Calculated properties

1. In₄AlGaP₄Sb₂ in P1: r²SCAN (remark: without LO-TO splitting) maximum zone-center phonon frequency (no LO-TO splitting) 412 cm^-1
2. NaCd₂InSeS₃ in Cm: PET-MAD-S 1.6 (machine-learned potential) formation energy from the elements -0.93 eV per atom
3. Mg₂CaBN₃ in P6₃/mmc, -1% isotropic strain within the (0001) plane: MACE-MPA-0 (machine-learned potential) frequency of the lowest Γ-point optical mode (negative values denote imaginary frequencies) 62.30 cm^-1
4. SiN₃Cl in P2₁/m: WC computed band-gap energy 1.94 eV
5. B₂NP in P4̄m2, at 6 gigapascals: PET-OMAD-S (machine-learned potential) average volume per atom 8.3 Å^3/atom
6. Co₂AuSi₂ in P4/mbm: DFT-LDA electronic DOS in a window of about ±0.2 eV centered on the Fermi energy 0.335 states/eV per atom
7. MgTi in Cmme: r²SCAN a 3.943 Å, b 4.219 Å, cell parameter along the c axis 9.348 Å, D_calc 3.082 g/cm^3, nearest-neighbor distance averaged over all atoms 2.825 Å
8. PbLaKSeTe2 in Cmcm, on the lattice of PbLaAgSeTe2: HSE computed band-gap energy 0.97 eV
9. MgCdTe2 in P-4m2, +1.2% biaxial strain in the (001) plane: r²SCAN E_strain 1.084 meV atom⁻¹, mean in-plane stress σ_∥ (positive = tensile) 0.452 GPa
10. Na₃GaI₄ in I4/mmm: r²SCAN m_e* 0.30 m0
11. InGaAl2N4 in P-42m: GW (G0W0 from PBEsol) computed lowest direct band-gap energy E_dir 3.092 eV
12. Rb₂MgCdF₆ in Fm3̄m, +0.75% isotropic strain within the (001) plane: HLE17 computed band-gap energy 6.80 eV